Q: What does DFT-PBEsol give for an As-on-P substitution (site 4 of 7) in Al6BP7 (#160) (substituted fraction x = 1/21)?
A: The substitution energy is 0.4 eV.

Task: estimate the DFT-HSE06 result for Fe substituting for Co in Co2HfSi2 (I4/mmm) (1 in 10).
Answer: substitution energy 0.9 eV